[DFT (PBEsol)] polar o-ZrO₂ co-doped on the cation sublattice with Y (6.25%) and Ta (6.25%), at zero stress, single quasirandom Zr₂₈Y₂Ta₂O₆₄ supercell without domain walls, tensor axes: 1 long axis, 3 along P (P = 0 in fluorite) (remark: not checked against measurements): piezoelectric coefficient e33 = -1.57 C m⁻², piezoelectric coefficient e31 = -1.63 C m⁻², piezoelectric coefficient e32 = -1.74 C m⁻², piezoelectric coefficient e15 = -0.25 C m⁻², piezoelectric coefficient e24 = 0.80 C m⁻²
[ωB97M-V//PBE0-D3(BJ)] gaseous Mo(CO)5(CNMe), CNMe: methyl isocyanide: spin multiplicity of the lowest-energy spin state = 1
[HSE06 (partly with r2SCAN force constants) + T-matrix and Boltzmann transport] 4H-SiC [P63mc], H on C's site, 4H polytype, quasi-cubic (k) C site, charge +1, H relaxed off the site, no free-carrier scattering, averaged over directions (remark: the same calculation in r2SCAN missed its lab check on dopants that give free carriers; the defect's scattering is probably a little low; from a small supercell, whose images affect the defect strongly; rough, as an atom is too loosely held to be harmonic): κL at 300 K with 1 × 10¹⁷ defects/cm³ = 466 W m-1 K-1, κ_lat(300 K) at a defect concentration of 1×10¹⁸ cm⁻³ = 431 W m-1 K-1, κph (T = 300 K, n_def = 1 × 10¹⁹ cm⁻³) = 302 W m-1 K-1, κL at 300 K with 1 × 10²⁰ defects/cm³ = 122 W m-1 K-1
[scalar-relativistic LDA] isolated neutral P–Cd diatomic system, lowest electronic state found, head-on collision, vs. center-of-mass energy (remark: not checked against measurements): r_min(E = 1 eV) = 1.901 Å, r_min(E = 3 eV) = 1.762 Å, r_min(E = 10 eV) = 1.539 Å, r_min(E = 30 eV) = 1.289 Å, r_min(E = 100 eV) = 1.015 Å, r_min(E = 300 eV) = 0.790 Å
[RPBE] N at the coincidence interface of Ru(0001) with bcc Ta(110), one solute atom per 0.76 nm², matched at 6:5 surface cells, rotated by 19.5°, Ta strained by 0.2% and -1.8% (remark: the same calculation in r2SCAN missed its lab check; an idealized interface, with no sites tried inside the Ta; the conductor would break within itself first): effect of solute on work of separation, per solute atom, Rice-Wang (positive = cohesion-enhancing, negative = embrittling), Ru-side fracture surface carrying the solute = 0.53 eV
[HSE06 hybrid DFT] wurtzite GaN [P6₃mc], oxygen-on-nitrogen substitution next to a vacancy on the nitrogen sublattice, lowest-energy configuration for each charge state (remark: not checked against measurements): relaxation volume in charge state +1 with the Fermi level at the valence band maximum = -0.7 Å3, relaxation volume of the defect with charge +1, electron chemical potential at the CBM = 5.4 Å3, strain derivative of the defect formation energy, dE_f/dε, for biaxial tension in the (001) plane, q = +1, EF at the VBM = 10 meV/%, strain derivative of the defect formation energy for uniaxial stress along [100] (tensile strain positive), charge state +1, EF at the VBM, minimum over defect orientations = -14 meV/%, max. dE_f/dε over orientations (uniaxial stress ∥ [100], tensile ε > 0, q = +1, EF = E_VBM) = 38 meV/%
[r2SCAN ΔSCF on r2SCAN+rVV10 geometries] bare TiN(100) surface, O atom (bonded to N, and to Ti of the surface) of intact adsorbed NO, surface coverage 0.86 nm⁻² (remark: its lab check passed, but had no case like this): BE(O 1s) relative to the Fermi edge with single-line experimental calibration = 531.29 eV
[PBEsol on HSE06 geometries] anatase TiO₂ [I4₁/amd], copper-on-titanium substitution, charge +2, spin 5/2, about Cs symmetry, nucleus: O with 3 Ti at 1.91 to 2.03 Å, 3.88 Å from the atom with the most spin, mean of 2 alike (remark: a lower, rearranged state exists): isotropic part of the ¹⁷O hyperfine tensor = -1.71 MHz, ¹⁷O anisotropic HFCC A_aniso (A∥ = A_iso + 2A_aniso) = -2.26 MHz, oxygen-17 quadrupole coupling constant (QCC) = 1.15 MHz, spin-up minus spin-down electron count in the atom's Voronoi cell = 0.081 electrons